DFT results

PBEsol predicts that full-Heusler SnNi2Mn has a C12 of 156.1 GPa, a C44 of 91.96 GPa, a max. atomic spin moment ms of 3.412 Bohr magnetons and a Poisson's ratio (Hill) of 0.386.

SevenNet-0 (machine-learned potential) predicts that Sn2AgInO6 [I-42m] (remark: without LO-TO splitting) has a highest-frequency Γ mode without LO–TO splitting of 753 cm-1.

PBEsol gives a 2D slab of NbNaCl6 (biaxial in-plane strain ε = +1.5%) an energy difference ΔE with respect to the unstrained lattice of 0.514 meV/atom and a mean in-plane 2D stress (positive = tensile) of 0.179 N/m.

GW (G0W0 from PBE) gives Nowotny–Juza ZnLiP (uniaxial [110] strain of +2.25%, laterally clamped) a calculated band gap of 1.7 eV. Measurements on unstrained ZnLiP (half-Heusler, F-43m) find a band gap of 2.04 eV.

SevenNet-0 (machine-learned potential) gives CuMgO2 [Pm] a shear modulus (VRH average) of 15.58 GPa, a Hill-averaged Young's modulus of 44.41 GPa, a Poisson's ratio (Hill) of 0.425, an aggregate compressional wave velocity VP of 5.493 km s⁻¹, a polycrystalline transverse sound velocity of 1.985 km s⁻¹ and a ΘD (elastic) of 288.6 K.

LDA gives AuCu2Sn [Amm2] (+1% biaxial strain in the (001) plane, other dimensions held) an electronic DOS in a window of about ±0.2 eV centered on the Fermi energy of 0.291 states/eV per atom.

r²SCAN+D3(BJ) gives ordered GaTe0.25Se0.75 [P-3m1] (P-3m1 chemical order, 17% hetero-pairs) a cell volume per atom of 26 Å^3/atom.

MACE-MPA-0 (machine-learned potential) predicts that Ga4Fe [Im-3m] has a cell volume per atom of 17 Å^3/atom.

RPBE gives Fe3Mn [C2/m] (uniaxial strain ε = +1.5% along [001]) a total magnetic moment per atom of 0.0 Bohr magnetons per atom.

r2SCAN gives Hf2ScKO6 [Amm2] (remark: doubtful) a conduction-band effective mass of 2.24 m0.

r²SCAN+D3(BJ)-ATM predicts that ordered Si0.5Sn0.5 [Fm-3m] has an electronic DOS in a window of about ±0.2 eV centered on the Fermi energy of 0.499 states/eV per atom, a Fermi-surface average of vF of 12.95 10⁵ m/s, a shear modulus (VRH average) of 28.45 GPa, a Hill-averaged Young's modulus of 75.92 GPa, a relative energy E_rel (reference: Pmm2 structure) of 244.2 meV/atom and a Poisson's ratio (Hill) of 0.334.

HSE03 predicts that Sn2GaCuO6 [Pmm2] has a max. atomic spin moment ms of 0.059 Bohr magnetons.

PBEsol predicts that ordered In0.5Ga0.5P [Cm] has a cell parameter a of 13.26 Å, a cell parameter along the b axis of 3.990 Å, a length of lattice vector c of 11.34 Å, a ρ of 4.526 g/cm3, a mean nearest-neighbour distance of 2.399 Å and a conventional-cell β of 115.3 degrees.

PBEsol predicts that Fe3VN [P4/mmm] (ε_biax = -0.5% in the (110) plane) (remark: doubtful) has a total magnetic moment per atom of 0.7 Bohr magnetons per atom.

r2SCAN gives wurtzite InSb a bulk modulus K of 42 GPa. As measured, InSb (zincblende, F-43m) has a bulk modulus of 48.3 GPa.

PBEsol predicts that In2GaAl2P5 [R3m] (+1.2% uniaxial strain along [1-100]) (remark: doubtful) has an average electronic part of the relative permittivity of 9.886 and a long-wavelength index of refraction (isotropic average) of 3.144.